ordered HfS1.75Se0.25 [P3m1, trigonal] (ε_biax = -2.25% in the (0001) plane) was studied in PBE+D3(BJ), where its lowest Γ-point phonon frequency excluding acoustic modes (imaginary reported as negative) equals 60.56 cm⁻¹.